First-principles data

At the HSE06-D3(BJ)//r2SCAN+rVV10 with a CCSD(T) cluster correction level, the etch step (*Si)3SiCl + HF(g) → (*Si)3SiF + HCl(g) (HF replacing Cl) on Si(111) surface with each topmost Si atom bonded to one Cl atom (1.15 nm² supercell) (remark: not checked against measurements) shows an energy of adsorption before reaction (negative = favourable) of -0.12 eV, an energy of the separated products relative to the separated reactants of -0.12 eV, a relative energy of the adsorbed product state (separated reactants = 0) of -0.32 eV and a desorption energy of the gas-phase product of 0.20 eV.

According to r2SCAN+rVV10, the reaction O-H* + SiPh(OMe)3 → O-SiPh(OMe)2* + MeOH (first ligand exchange) on OH-terminated amorphous SiO2 (4.1 OH/nm²) (surface cell area 1.45 nm²) (remark: not checked against measurements; one patch of a glass that a learned potential made) has a ΔE_ads before reaction (negative if bound) of -1.46 eV, an overall reaction energy, from separated reactants to separated products of -0.93 eV, an E(separated products, best site found) − E(separated reactants) of -1.02 eV, an energy change from separated reactants to products still adsorbed on the surface of -1.34 eV and an E_des of the gaseous product of 0.41 eV.